Computed values

Crystal, Symmetry, System, Method, Remark, Result, observed
BaLiP, "P6₃/mmc, #194", "neutral phosphorus-site vacancy, 24-atom cell, chemical potentials of the pure elements", HSE06, doubtful: it includes the strain energy of another functional's geometry, defect formation energy 4.2 eV, -
PtSrBa, "P3m1, #156", -, HSE06, -, density of states within about 0.2 eV of the Fermi energy 0.354 states/eV per atom, -
NiCo₃, "Pmmn, #59", "(100)-oriented surface, 6.0 Å thick", PBEsol+DMFT, -, largest screened d-shell local moment in the paramagnetic phase 1.134 μ_B; max. instantaneous d moment 1.719 μ_B; quasiparticle mass enhancement 2.765, -
Cu₂CeSi₂, "I4/mmm, #139", "(100)-oriented surface, 6.0 Å thick", HSE06, "doubtful: the average over energy may be far from the value at the Fermi level itself, and can even change the other way", density of states within about 0.2 eV of the Fermi energy 0.606 states/eV per atom, -
ZnNiCoTi, "I4̄m2, #119", "(100)-oriented surface, 3.8 Å thick", vdW-DF-C09, -, density of states within about 0.2 eV of the Fermi energy 0.941 states/eV per atom, -
Ta₂CuO₆, "P1̄, #2", -, r2SCAN+rVV10, not the ground state; doubtful: it includes the strain energy of another functional's geometry, ΔHf -2.5 eV/atom, -
Al₆Ga₁₀PSe₁₃S₂, "P3m1, #156", pair in the middle configuration, r2SCAN+D3(BJ), -, lattice parameter a 7.482 angstrom; length of lattice vector c 31.70 angstrom; d_min(P–P) 4.529 angstrom, -
HfLa₂MgO₆, "R3̄, #148", "(112̄0)-oriented surface, 8.6 Å thick", vdW-DF-C09, doubtful: it includes the strain energy of another functional's geometry, surface energy σ 1.5 J m⁻², -
AsSeCl, "C2/m, #12", "neutral selenium-site vacancy, 36-atom cell, chemical potentials of the pure elements", rVV10, -, defect formation energy 1.2 eV, -
Ga₃AuSc₄, "P4/mmm, #123", "lithium on the gold site, 1/4 substitution", r2SCAN, -, lattice parameter a 3.365 angstrom; length of lattice vector c 13.32 angstrom; ⟨d⟩ from the doped site to its 8 NNs 2.937 angstrom; volume change per atom -0.224 %, -
Co₆TaZrSc₄, "I4/mmm, #139", -, MACE-MPA-0 (machine-learned potential), -, transverse sound velocity vt of the polycrystalline aggregate 2.858 km s⁻¹; ΘD (elastic) 383.0 K, -
K5CoSeO2, P4/mmm, "Sb substituting for Se, 1 in 4", r2SCAN+rVV10, doubtful: it includes the strain energy of another functional's geometry, energy of substitution 2.3 eV, -
MnSr₂O₃F, "P4/nmm, #129", "(100)-oriented surface, 7.6 Å thick", HSE06, not the ground state, net magnetization 0.6 Bohr magnetons per atom, -
Mo₃V₂NbSi₂, "C2, #5", -, HSE06, -, average volume per atom 14 Å³ per atom, -
α-Bi₂Se₃, -, "tellurium on the selenium site (6-fold site), 1/21 substitution", PBEsol+D3(BJ), -, calculated widest gap in the density of states around EF 0.321 eV; calculated E_LUMO − E_HOMO 0.321 eV, "undoped Bi2Se3 (tetradymite, R-3m): band gap 0.27 eV (298 K)"
AuTi₄C₂Sb, "P6̄m2, #187", "neutral gold-site vacancy, 32-atom supercell", r2SCAN+SOC, -, density of states within about 0.4 eV of the Fermi energy 0.623 states/eV per atom, -
AlScO₃ perovskite, "Pnma, #62", "lithium on the scandium site, 1/8 substitution", TM, doubtful: it includes the strain energy of another functional's geometry, energy of substitution 8.0 eV, -
Ni₆Y₂B, "Fm3̄m, #225", "(111)-oriented surface, 17.8 Å thick", MACE-MPA-0 (machine-learned potential), -, surface energy σ 1.4 J m⁻², -
Ga₂Ru₂LaB, "P4/mmm, #123", -, r2SCAN, -, lattice parameter a 4.197 angstrom; length of lattice vector c 5.629 angstrom, -
SnC, "C2/m, #12", -, r2SCAN, -, ΔHf 0.8 eV/atom, -
Mg2La3Ga9, C2/m, "neutral Ga vacancy (12-fold site), 28-atom cell", HSE06, -, density of states within about 0.4 eV of the Fermi energy 0.342 states/eV per atom, -
Pt₂Nb₂Ca, "Fmmm, #69", -, BEEF-vdW, -, average volume per atom 21 Å³ per atom, -
RhTeCl, "C2/m, #12", -, rVV10, -, average volume per atom 24 Å³ per atom, -
NbNiSn, F-43m, "(110) surface, 8.4 Å film", MACE-MPA-0 (machine-learned potential), -, surface energy σ 1.7 J m⁻², -